{"compound": "Cl1 S1 Y1", "space_group": "Pmmn", "method": "r²SCAN+D4", "calculated electronic band gap [eV]": 3.30}
{"compound": "Na1 Nb2 O6 Rb1", "space_group": "Amm2", "system": "NSP calculation", "method": "r2SCAN", "average volume per atom [Å³ per atom]": 13.0}
{"compound": "Br1 F3 Ge1 Pb1", "space_group": "P3m1", "method": "r2SCAN", "average volume per atom [Å³ per atom]": 21.1}
{"compound": "N1 S1 Sc2", "space_group": "P63/mmc", "method": "a learned potential, which relaxed it where DFT didn't", "MLFF-relaxed volume [Å³ per atom]": 14.10, "formation energy of the structure optimised solely with a machine-learnt potential [eV per atom]": -2.086, "energy above hull after MLIP-only relaxation [meV per atom]": 21}